CuSrBaO₃ (space group C2/m), (100)-oriented surface, top layer BaSrO₂, then Cu₂O₂, from the bulk band edges
functional: r2SCAN
VBM depth below vacuum: 2.3 eV

fergusonite TaLuO₄ (space group C2/c), substitutional vanadium impurity at the tantalum site
functional: r²SCAN with HSE06 band edges
remark: further charges may be stable
FWHM at 300 K of the luminescence from hole capture by a centre of charge -1: 0.67 eV